DFT results

* Au2PdMg3 (space group P4/mmm, No. 123): r²SCAN principal EFG component Vzz at the Pd site 1.42 ×10²¹ V/m², electric field gradient asymmetry η at the palladium nucleus 0.00, Pd quadrupolar coupling magnitude 22.7 MHz, highest ν_NQR(Pd) 6.82 MHz
* Co4BP3 (space group Pm): r²SCAN principal EFG component Vzz at the B site -0.92 ×10²¹ V/m², electric field gradient asymmetry η at the boron nucleus 0.67, B quadrupolar coupling magnitude 0.907 MHz, highest ν_NQR(B) 0.486 MHz
* Ga5CuZr (space group P4/mmm, No. 123): r²SCAN principal EFG component Vzz at the Zr site -3.10 ×10²¹ V/m², electric field gradient asymmetry η at the zirconium nucleus 0.00, Zr quadrupolar coupling magnitude 13.2 MHz, highest ν_NQR(Zr) 3.96 MHz, principal EFG component Vzz at the Cu site 1.42 ×10²¹ V/m², electric field gradient asymmetry η at the copper nucleus 0.00
* V3S (space group P42/nbc): r²SCAN principal EFG component Vzz at the S site 2.07 ×10²¹ V/m², electric field gradient asymmetry η at the sulfur nucleus 0.56, S quadrupolar coupling magnitude 3.48 MHz, highest ν_NQR(S) 1.83 MHz